YIr2GeP in I4mm / HSE / ΔHf -1.03 eV atom⁻¹